Computed values

A surface Ga atom (bonded to 3 N, and to N of the adsorbate; 0.1 Å below the adsorbate-free surface's top heavy atom; one of 2 alike) beside reacted SiH(NMe2)3 (split into C4H13N2Si (on Ga and N) and C2H6N (on Ga)) on clean GaN(10-10) slab (adsorbed at a surface density of 1.01 × 10¹⁴ per cm²) was studied in PBEsol ΔSCF on r²SCAN+rVV10 geometries (remark: its lab check passed, but had no case like this; other products may be lower), where its binding energy offset of the gallium 2p3/2 photoemission peak from the substrate's own peak equals 0.14 eV.
Within DFT-HSE06, the Hf_Al–V_O complex in alpha-alumina (R-3c) (charge 0, spin 1/2, about C1 symmetry, nucleus: Al with 5 O at 1.85 to 2.00 Å, 3.15 Å from the atom with the most spin) is found to have a ²⁷Al quadrupolar coupling constant of 1.92 MHz, a ηQ of 0.81, a spin-up minus spin-down electron count in the atom's Voronoi cell of -0.023 electrons, a PAW-sphere s spin population of the atom of -0.005 electrons, a p-projected spin magnetization within the atom's PAW sphere of -0.007 electrons and a d-orbital spin population in the atom's PAW sphere of -0.002 electrons.
Within HSE06 on r²SCAN geometries, a Ga atom (bonded to 4 O; 3.96 Å from the defect) at an O vacancy holding one H (charge -1; as H on metal; the missing O was bonded to 4 In; nearest metals In at 1.8 Å, In at 2.1 Å, In at 2.5 Å, In at 2.5 Å and Ga at 3.4 Å) in amorphous In-Ga-Zn oxide (In:Ga:Zn = 4:1:1) (remark: such values missed their lab check; a learned potential made the glass; it may ionize in a larger cell; metals trap two of the electrons, and in HSE06 such forms are almost never as stable as charge +1) is found to have a ⁷¹Ga quadrupole coupling constant (C_Q) of 8.3 MHz.
The reaction ZrI* + F* + HI(g) → ZrI2* + HF(g) at a top Zr atom (originally bonded to 6 F; already out on the surface, 6.4 Å from its lattice site) on fluorinated monoclinic ZrO2(-111) surface at a F coverage of 18.0 nm⁻² (rebuilt surface geometry, in-plane cell area 1.33 nm²) was studied in rev-vdW-DF2//r²SCAN+rVV10 (remark: not checked against measurements; a state may be metastable; the surface has many rebuilt forms, and lower ones may exist; the surface is metastable, as it has a lower form), where its ΔE_uptake of the ligand equals 0.40 eV.
The Be_i defect in c-silicon (charge +1, spin 1/2, about D3d symmetry, nucleus: Si with 4 Si at 2.35 to 2.36 Å, 5.24 Å from the atom with the most spin, mean of 12 alike) was studied in PBEsol on HSE06 geometries, where its spin-up minus spin-down electron count in the atom's Voronoi cell equals 0.008 electrons.
Interstitial Ni in monoclinic HfO2 (P21/c) (net spin 1 μB at charge +3 and 0 μB at charge +2) was studied in DFT-r2SCAN (remark: from an extrapolated curve; such values missed their lab check), where its reorganisation energy λ for q = +3, starting at the q = +2 equilibrium geometry equals 0.74 eV and its dimensionless Huang–Rhys coupling constant S for the defect relaxing in charge state +3 from its charge +2 geometry equals 23.
Within RPBE on r²SCAN geometries, vacancy-mediated migration of Ga in zirconium diboride (ZrB2) (P6/mmm) (on the Zr sublattice, in a pair with one Zr vacancy) (remark: not checked against measurements; may not be converged with the cell's size) is found to have an impurity–vacancy binding energy (positive if attractive) of 0.33 eV.
a single Pd adatom at an A step (with a square microfacet) of Zn(0001) was studied in r²SCAN+rVV10 (remark: this method missed its lab check on metal adatoms; the adatom is metastable, as it's lower once it enters or rearranges the surface), where its adatom binding energy at the foot of the step, relative to the free atom (negative if bound) equals -4.595 eV.
Within RPBE//rev-vdW-DF2, the reaction Ir(EtCp)(chd)* + O* → Ir(chd)* + cyclo[C(CH2CH3)(O)CHCHCHCH]* on Ir(100) (chd: 1,3-cyclohexadiene) (remark: this method puts whole depositions too far uphill; an adsorbed state has a lower form, perhaps behind a barrier) is found to have an energy of reaction with all species adsorbed separately of -2.74 eV.
Within rev-vdW-DF2, solid Pb(C15H27Si)2 (C15H27Si has SMILES Cc1c(C)c([Si](C)(C)C(C)(C)C)[c-](C)c1C) (disordered molecular crystal modeled as ordered, space group P21/c, 2 formula units in the primitive cell) is found to have a dens. of 1.421 g/cc and a length of the unique-axis lattice vector of 9.211 Å.
Within r²SCAN ΔSCF on r²SCAN+rVV10 geometries, a C atom (in C13H17O4Zr; bonded to 3 C and Zr) of the adsorbed product of the step O-Zr(MeCp)2(OMe)* + O3 → O-Zr(MeCp)(OMe)(MeCpO3)* (earlier: Zr(MeCp)2Me(OMe) binds at O-H and loses Me as CH4) on α-cristobalite SiO2(101) with 4.9 single silanols per nm² (coverage 0.61 per nm²) (remark: not checked against measurements; the product may have lower forms) is found to have a core-level C 1s binding-energy shift (relative to C bonded to 3 C and Zr in gaseous Zr(MeCp)2Me(OMe)) of 0.88 eV, an initial-state part of the C 1s shift (relative to C bonded to 3 C and Zr in gaseous Zr(MeCp)2Me(OMe)) of 1.36 eV and a final-state (screening) part of the C 1s shift (relative to C bonded to 3 C and Zr in gaseous Zr(MeCp)2Me(OMe)) of -0.48 eV.
Within DFT-r2SCAN, an O atom (bonded to 1 Ga and 3 Zn; 2.85 Å from the defect) at interstitial H (charge -1; as a hydroxyl; nearest metals Zn at 2.3 Å, Zn at 2.3 Å, Ga at 2.4 Å, Zn at 2.4 Å and Zn at 2.6 Å) in amorphous oxide of Ga and Zn in the atomic ratio 1:5 (remark: not checked against measurements; a learned potential made the glass; it may ionize in a larger cell; metals trap two of the electrons, and in HSE06 such forms are almost never as stable as charge +1; without the cell's charged background, about 0.2 eV higher per unit of positive charge; with the core hole its sign may differ) is found to have an initial-state contribution to the O 1s binding energy shift from the average over O atoms in the defect-free film of 0.04 eV and a defect-induced initial-state shift in the O 1s binding energy of the same atom of -0.10 eV.